First-principles data

[PBEsol ΔSCF on r2SCAN+rVV10 geometries] a-InGaZnO4 with OH coverage of 6.9 nm⁻², C atom (bonded to 2 H, N and C; C-N 1.50 Å, C-C 1.52 Å; one of 2 alike) of intact adsorbed SiH2(NEt2)2, coverage = 0.43/nm2 (remark: its lab check passed, but had no case like this; one small patch, and a learned potential made the glass; the surface is metastable, as it has a lower form; at best metastable, as a reacted form is lower; a bond of the surface opens): binding energy E_b of the carbon 1s level with respect to the vacuum level of the surface without adsorbates (calibrated to one measured line) = 290.30 eV
[rev-vdW-DF2] subsurface interstitial P under the Ru(10-10) surface, 1.4 P atoms/nm², most stable site 2.15 to 4.3 Å deep (remark: metastable, as a structure with a displaced host atom lies over 1 eV lower): P height above the topmost atoms of the clean surface = -3.49 Å, shortest d(P–Ru) = 2.10 Å, net charge on phosphorus (Bader partitioning) = 0.23 e
[r2SCAN ΔSCF on r2SCAN+rVV10 geometries] clean W(110) surface, surface W atom (bonded to 10 W, and to Al of the adsorbate; level with the adsorbate-free surface's top heavy atom) beside intact adsorbed AlMe2Cl, coverage = 0.88/nm2 (remark: its lab check passed, but had no case like this; at best metastable, as a reacted form is lower): W 4f7/2 core-level binding energy relative to E_F (calibrated against one experimental peak) = 31.03 eV, W 4f7/2 binding energy shift relative to the substrate peak = -0.36 eV, initial-state term of ΔE_B(W 4f7/2) relative to the substrate line = -0.22 eV, final-state (screening) contribution to the W 4f7/2 binding energy shift from the substrate line = -0.14 eV
[HSE06 on r2SCAN geometries] amorphous oxide of In and Zn in the atomic ratio 1:1, O atom (bonded to 2 In and 2 Zn; 3.61 Å from the defect) at interstitial H (charge +1; as a hydroxyl; nearest metals In at 2.6 Å, Zn at 2.6 Å, In at 2.6 Å, In at 2.7 Å and In at 3.2 Å) (remark: such values missed their lab check; a learned potential made the glass): ¹⁷O QCC (C_Q) = 2.96 MHz
[r2SCAN on HSE06 geometries] bixbyite In2O3 (Ia-3), Mg on In's site next to Mo on In's site, charge +1, spin 1/2, on the In site with 6 O at a mean 2.18 Å and the In site with 6 O at a mean 2.19 Å, about C1 symmetry, nucleus: Mo with 6 O at 1.81 to 2.20 Å, part of the defect and with the most spin (remark: not checked against measurements): ⁹⁵Mo quadrupolar coupling constant C_Q = -4.08 MHz
[HSE] cubic ordered In0.25Al0.75P (P-43m), Na_{In} defect, ordered alloy, chemical potentials referenced to the elemental phases (remark: not checked against measurements): defect formation energy E^f for a mid-gap Fermi level = 2.47 eV, most stable charge state with the Fermi level at midgap = -2 e, defect formation energy of the +1 charge state for E_F at the valence band edge = 2.85 eV, defect formation energy of the 0 charge state for E_F at the valence band edge = 3.10 eV, defect formation energy of the -1 charge state for E_F at the valence band edge = 3.78 eV, defect formation energy of the -2 charge state for E_F at the valence band edge = 4.87 eV
[RPBE] fcc Ir Σ3(111)[1-10] symmetrical tilt grain boundary with Co solute, one impurity atom per 0.77 nm² (remark: only its sign in r2SCAN was checked against measurements): Rice-Wang ΔW_sep per solute, most favorable free-surface site on either side of the fracture (< 0 embrittling) = -0.08 eV
[r2SCAN+rVV10] OH-terminated α-cristobalite SiO2(101) with 4.9 single Si-OH groups per nm², band of the O-H stretch of weakly hydrogen-bonded OH bonded to Si (the lower in wavenumber of 2 such; one mode per cell) at the reacting site before the step O-H* + Ir(MeCp)(chd) → O-Ir(chd)* + MeCpH (chd = 1,3-cyclohexadiene), cell covering 1.6 square nanometres (remark: such values missed their lab check in r2SCAN+rVV10; rough for a hydrogen-bonded group): anharmonic frequency (Morse estimate) = 3500 cm⁻¹
[r2SCAN+rVV10//rev-vdW-DF2] *Al(CH3)2Cl → *Al(CH3)2 + *Cl over Rh(100) (remark: the same calculation in rev-vdW-DF2 missed its lab check; it probably has a faster way to split): intrinsic activation energy of the surface step, from the adsorbed reactant = 0.23 eV, energy of the activated complex relative to the reactant in the gas phase = -2.49 eV
[r2SCAN+rVV10//rev-vdW-DF2] reaction MoHCp2Cl* → MoCp2Cl* + H* on Mo(110) (remark: the same calculation in rev-vdW-DF2 missed its lab check; an adsorbate's ring lies on the surface, and has nearly left its metal): intrinsic activation energy of the surface step, from the adsorbed reactant = 0.24 eV
[DD-PBE0 on HSE06 geometries] ordered Hf0.5Zr0.5O2 (Pc), W_{Hf} defect, polar orthorhombic phase, Hf and Zr in alternate (001) planes, charge -2, spin 1, about C1 symmetry, nucleus: Zr with 7 O at 2.04 to 2.27 Å, 3.42 Å from the atom with the most spin (remark: hardly checked against measurements for such a metal; this charge is never the stable one; the isotropic part lacks core polarization): b(⁹¹Zr) (axial hf coupling, A∥ = a + 2b) = 0.46 MHz
[r²SCAN] nitrogen on oxygen's site with extra fluorine near the interface of amorphous SiO2 on amorphous InGaZnO4, model 2, 1.5 Å from interface 1 on the amorphous InGaZnO4 side (remark: one site in one model; one charge is only metastable; the glass itself may hold the carrier; the defect moves or rebonds away from this site; includes a wider rearrangement of the stack; an unsure charge correction; its depth differs with its charge; the same calculation in HSE06 missed its lab check): trap energy E_T − E_V for the +3/+2 transition, with respect to the a-InGaZnO4 valence band = 1.64 eV